crystal  symmetry  method  σ_abs/V for a small spherical nanoparticle in water at λ = 400–700 nm [μm²/μm³]  σ_abs/V for a small spherical nanoparticle in water at λ = 700–1350 nm [μm²/μm³]
ScHf3Pt4  Pm  DFT (r2SCAN)  14  6.8
Ca2Mg5Zn4  Immm  DFT (r2SCAN)  14  2.7
CaY2Pd  P4/mmm  DFT (r2SCAN)  42  7.1
Ba3Pt4Zn2In2  P-3m1  DFT (r2SCAN)  22  6.5
Sr2Ag3Zn5  Ibam  DFT (r2SCAN)  24  2.9
Ca2Ni2Rh3B4  Fmmm  DFT (r2SCAN)  20  5.1
Mg2ZrCu9  R-3m  DFT (r2SCAN)  22  3.0
Y2Zn  Pnma  DFT (r2SCAN)  19  4.9
BaPt2Zn4  P42/mnm  DFT (r2SCAN)  17  5.9
Ca2Cu3Ga6  P-62m  DFT (r2SCAN)  17  3.4
ytterbium(III) selenide  Fddd  r2SCAN+rVV10  4.7  16
Zr3NiPd2Zn3  P-62m  DFT (r2SCAN)  15  5.1
ScPS  P4/nmm  DFT (r2SCAN)  11  8.7
BaSr2Au4  Immm  DFT (r2SCAN)  28  10
InSn2GeTe4  P2/m  r2SCAN+rVV10  8.8  2.6
Y6C2PTe3  C2/m  DFT (r2SCAN)  10  1.9
AuBi2Se  R-3m  r2SCAN+rVV10  9.4  3.2
Ba2MgAg6Zn  C2/m  DFT (r2SCAN)  37  4.8
CeNiRu2B2  Cmmm  DFT (r2SCAN)  11  3.4
TaMo5  Cmmm  DFT (r2SCAN)  9.4  4.0
Nb12Zn3Al  Pmmm  DFT (r2SCAN)  12  4.1
Zr4Ir2N  Fd-3m  DFT (r2SCAN)  12  5.6
Zr2AlGe  P21/m  DFT (r2SCAN)  14  6.1
SrCa3Ga2  Pmc21  DFT (r2SCAN)  28  6.4
LiV4Ru5  P4/mmm  DFT (r2SCAN)  6.8  2.7
HoMnGe  Pnma  DFT (r2SCAN)  15  5.3
Ni6ZnAl  P4/mmm  DFT (r2SCAN)  17  3.4
Y4N3S  P63/mmc  DFT (r2SCAN)  6.8  24
RhCuAl2  P4/mmm  DFT (r2SCAN)  25  4.7
La2PdN  Cmcm  DFT (r2SCAN)  21  9.0
MoIrPt2  Pmm2  DFT (r2SCAN)  6.8  2.7
B20 PtAl  P213  DFT (r2SCAN)  13  2.9